DFT results

| compound | symmetry | case | theory | remark | result |
|---|---|---|---|---|---|
| amorphous Ga-Zn mixed oxide with a molar Ga-to-Zn ratio of 2:1 | - | Ga atom (bonded to 4 O; 3.82 Å from the defect) at interstitial H (charge -1; as a hydroxyl; nearest metals Ga at 2.4 Å, Zn at 2.5 Å, Zn at 2.6 Å, Zn at 2.6 Å and Ga at 2.7 Å) | LAK on r²SCAN geometries | such values missed their lab check; a learned potential made the glass; metals trap two of the electrons; includes a lasting rearrangement of the glass | ⁷¹Ga quadrupole coupling C_Q (eQV_zz/h) -18.0 MHz |
| Si2H6* dissociation to 2 SiH3* on Mo(110) pre-covered with 3.6 Br atoms/nm² | - | 1.12 nm² cell | RPBE//rev-vdW-DF2 | the barrier may be far too high, as the path may not begin at the reactant's lowest pose; only an estimate, as no saddle converged | transition-state energy relative to the gas-phase reactant -2.12 eV |
| otherwise clean Si(001)-2×1 | - | reaction Al(CH3)2* → AlCH3* + CH3* (decomposition of an adsorbed fragment; the group's CH3 moves to a surface Si atom that is three or more bonds from its site, and its Al atom bonds to a surface Si atom that is two bonds from its site) at the two atoms of one dimer (Si-Al(CH3)2 and Si-CH3), 2.36 nm² cell | transition-state theory on RPBE//r²SCAN+rVV10 | r2SCAN+rVV10 missed its lab check on barriers; a state with two lone dangling bonds may have a lower, spin-polarized form; the reference surface relaxed to a lower form | log₁₀ of the first-order rate constant for barrier crossing at 400 °C, in s⁻¹ 9.5; log₁₀ of the first-order rate constant for barrier crossing at 600 °C, in s⁻¹ 10.1; log₁₀ of the first-order rate constant for barrier crossing at 800 °C, in s⁻¹ 10.5; log₁₀ of the first-order rate constant for barrier crossing at 1000 °C, in s⁻¹ 10.7 |
| the aqueous cleavage of the Mo-O bond of MoO2(OH)-OMoO2OH (a cluster model of MoO3) by HO2⁻ (keeping its O-O bond) | - | 3 further explicit waters, etchant at 1 mol/L, a path on which the metal first binds the new group | PBE0-D3(BJ)/SMD//B3LYP-D4 | this method missed its lab check; the change with temperature is unreliable; the metal has fewer neighbors than in many solids, so may react far more easily than its film; the metal may hold too few waters; ωB97M-V's barriers on metals are below measured ones; forms with a further bridge, which can be much lower, were left out | per-bond log10 TST rate (rate in s⁻¹) for 1 M etchant at T = 80 °C 2.4 |
| quartz (silicon dioxide) | P3_221 | Hf–Cu defect pair (Hf_Si–Cu_i), charge 0, spin 1/2, about C1 symmetry, nucleus: Hf with 4 O at 1.93 to 1.98 Å and 1 Cu at 2.61 Å, part of the defect, 2.61 Å from the atom with the most spin | HSE06 | hardly checked against measurements for such a metal; this charge is never the stable one; the isotropic part lacks core polarization | isotropic hyperfine coupling constant of ¹⁷⁷Hf 259 MHz; ¹⁷⁷Hf dipolar HFC A_dip (A∥ = A_iso + 2A_dip) 10.6 MHz |
| non-crystalline In–Ga–Zn oxide with [In]:[Ga]:[Zn] = 10:1:1 | - | O atom (neighbours Ga at 1.89 Å (which has 3 O), In at 2.14 Å (5 O), In at 2.29 Å (5 O), In at 2.29 Å (6 O); 2.27 Å from the defect) at an O vacancy (charge 0; the missing O was bonded to 2 In and 1 Ga; nearest metals Ga at 1.5 Å, In at 1.6 Å, In at 2.3 Å, In at 3.2 Å and In at 3.5 Å) | LAK with a full core hole on r²SCAN geometries | such values missed their lab check; a learned potential made the glass | chemical shift of the O K absorption edge onset vs. the same atom with the defect absent -0.60 eV; change in oxygen K-edge X-ray absorption centroid energy from that of the same atom without the defect -0.32 eV |
| layered hexagonal (held flat) GaN with Mg on 4.17% of the cation sites and Ge on 4.17% of the cation sites | - | stress-free, one quasi-random Ga44Mg2Ge2N48 cell | r²SCAN+rVV10 | the same calculation in HSE06 missed its lab check | theoretical E_gap (counting any defect levels) 1.8 eV |
| clean GaN(10-10) | - | surface Ga atom (bonded to 3 N, and to Cl of the adsorbate; level with the adsorbate-free surface's top heavy atom) beside intact adsorbed AlMe2Cl, coverage 1.01 per nm² | r²SCAN ΔSCF on r²SCAN+rVV10 geometries | its lab check passed, but had no case like this; its calibration, in a metal, may not carry over; at best metastable, as a reacted form is lower | binding energy Eb of the gallium 2p3/2 level with respect to the vacuum level of the surface without adsorbates (calibrated to one measured line) 1122.40 eV |